1. La2Al2Se3S in Pm: PET-OMat-S (machine-learned potential) Debye characteristic temperature from elastic data 294.0 K
2. BaTiN2 in I-42d: PBEsol Debye characteristic temperature from elastic data 331.6 K
3. Ta2CrCo3 in R-3m: PBEsol Debye characteristic temperature from elastic data 462.4 K
4. K2ZrRuO6 in Amm2: PBEsol Debye characteristic temperature from elastic data 389.6 K
5. ZnAl2SnSb4 in I-42m: PBEsol Debye characteristic temperature from elastic data 246.2 K
6. WRh2Al in P4/mmm: PBEsol Debye characteristic temperature from elastic data 475.2 K
7. Ca2Al2S5 in Ima2: PBEsol Debye characteristic temperature from elastic data 396.8 K
8. NaLiNb2S4 in P-3m1: PBEsol Debye characteristic temperature from elastic data 472.2 K